Relaxed structures from a DFT study of Al on Zr's site next to La on Hf's site in HfZrO4 (Pc); polar orthorhombic phase, Hf and Zr in alternate (001) planes

They can include metastable forms, forms that only their symmetry keeps from distorting, and reference structures, such as a clean host or a free molecule. Many lattices were held, and may come from another functional. Learned potentials proposed many of the starting structures, and made any amorphous part.

A supercell with the defect (1 Al, 23 Hf, 1 La, 96 O and 23 Zr atoms, charge -1, net moment 1 μB), relaxed in HSE06:
144
Lattice="-5.2731 -10.1022 5.0861 -5.25 5.0511 -10.1482 5.2808 -5.0511 -10.1641" pbc="T T T"
Al 0.161 -1.069 -17.895
O -1.514 -4.992 -16.557
O -0.891 -1.653 -16.448
O -1.474 0.372 -16.326
Hf -2.472 -6.275 -15.21
La 0.019 -3.638 -15.249
Hf -2.523 -1.114 -15.218
O -3.847 -5.239 -13.954
O -1.291 -4.982 -13.886
O -3.824 -0.146 -13.93
O -1.195 0.176 -13.911
O -1.787 -2.288 -13.637
O -4.496 -2.83 -13.458
O -4.548 -7.92 -13.428
O -1.913 -7.287 -13.43
O 0.793 -2.794 -13.179
Zr -2.773 -8.927 -12.684
Zr -5.399 -6.249 -12.671
Zr -0.125 -6.245 -12.678
Zr -2.768 -3.892 -12.703
Zr 2.489 -3.863 -12.648
Zr -0.16 -1.141 -12.62
Zr -2.795 1.217 -12.645
O -4.086 -10.26 -11.504
O -1.387 -9.903 -11.415
O -4.021 -5.224 -11.41
O 1.213 -5.213 -11.394
O 3.873 -4.853 -11.356
O -1.404 -4.85 -11.382
O -4.081 -0.134 -11.379
O -1.438 0.184 -11.375
O -3.345 -7.908 -10.857
O -0.733 -7.246 -10.865
O -3.352 -2.815 -10.92
O -5.987 -2.223 -10.9
O -0.743 -2.182 -10.857
O -3.362 2.218 -10.854
O -5.958 -7.231 -10.842
O 1.946 -2.873 -10.766
Hf 0.193 -8.921 -10.168
Hf 0.186 -3.863 -10.153
Hf -2.402 -11.246 -10.147
Hf -5.061 -8.935 -10.138
Hf 2.848 -6.281 -10.139
Hf -2.438 -6.223 -10.143
Hf -5.067 -3.871 -10.148
Hf -2.481 -1.151 -10.111
Hf -5.129 1.257 -10.054
O -3.821 -10.277 -8.914
O -1.184 -9.9 -8.881
O -3.812 -5.217 -8.889
O 1.474 -5.25 -8.88
O -6.436 -4.885 -8.894
O -1.176 -4.872 -8.877
O -3.812 -0.086 -8.888
O -6.41 0.071 -8.891
O -1.167 0.175 -8.878
O 4.195 -5.054 -8.759
O 3.301 -7.528 -8.66
O -1.908 -12.275 -8.357
O 0.664 -7.929 -8.361
O -4.534 -2.853 -8.383
O -7.185 -2.237 -8.368
O -4.553 -7.929 -8.334
O -7.194 -7.223 -8.335
O -1.945 -7.212 -8.332
O 0.7 -2.884 -8.328
O -1.933 -2.17 -8.344
O -4.572 2.326 -8.298
Zr 2.455 -8.951 -7.655
Zr -0.161 -11.305 -7.606
Zr -2.777 -8.913 -7.606
Zr -5.407 -6.239 -7.613
Zr -0.155 -6.244 -7.615
Zr -8.05 -3.877 -7.598
Zr -2.777 -3.858 -7.594
Zr 2.475 -3.874 -7.645
Zr -5.401 -1.204 -7.568
Zr -0.148 -1.177 -7.602
Zr -2.782 1.229 -7.597
O -3.973 -0.236 -6.38
O -4.045 -10.265 -6.318
O 1.16 -10.301 -6.316
O -1.428 -9.925 -6.329
O -9.319 -5.246 -6.326
O -4.038 -5.237 -6.337
O 1.202 -5.226 -6.328
O -6.669 -4.884 -6.336
O -1.411 -4.866 -6.325
O -1.383 0.222 -6.326
O -3.246 2.299 -5.863
O -0.725 -12.321 -5.793
O -3.343 -7.901 -5.787
O 1.956 -7.913 -5.823
O -5.98 -7.266 -5.813
O -0.708 -7.254 -5.809
O -8.641 -2.891 -5.782
O -3.357 -2.856 -5.801
O 1.906 -2.844 -5.83
O -6.004 -2.231 -5.79
O -0.738 -2.18 -5.81
Hf -2.433 -11.282 -5.056
Hf 0.186 -8.928 -5.072
Hf -7.698 -6.227 -5.066
Hf -2.436 -6.229 -5.066
Hf -5.076 -3.881 -5.065
Hf 0.163 -3.836 -5.076
Hf -2.491 -1.127 -5.08
Hf 0.166 -14.021 -5.048
Hf -5.078 -8.913 -5.043
O -3.812 -10.289 -3.798
O -1.186 -9.929 -3.803
O -9.054 -5.233 -3.815
O -3.809 -5.234 -3.811
O -6.437 -4.886 -3.808
O -1.179 -4.873 -3.81
O -1.202 0.198 -3.801
O -3.812 -0.185 -3.748
O -1.904 -12.314 -3.272
O -4.539 -7.92 -3.27
O -7.142 -7.238 -3.299
O -1.908 -7.24 -3.284
O -4.568 -2.874 -3.296
O 0.715 -2.834 -3.313
O -1.926 -2.185 -3.316
Zr -0.166 -1.172 -2.557
Zr -2.775 -8.917 -2.523
Zr -5.396 -6.231 -2.526
Zr -0.155 -6.215 -2.507
Zr -2.781 -3.847 -2.537
O -4.041 -10.283 -1.253
O -1.411 -9.93 -1.258
O -4.044 -5.225 -1.258
O -1.446 -4.872 -1.248
O -3.426 -2.813 -0.812
O -0.742 -2.217 -0.838
O -3.353 -7.913 -0.73
O -5.936 -7.211 -0.7
Hf -2.453 -11.28 0.009
Hf -5.088 -8.916 0.01
Hf -2.446 -6.245 0.01
O -3.829 -10.271 1.258
O -3.845 -5.252 1.253
O -4.569 -7.926 1.813
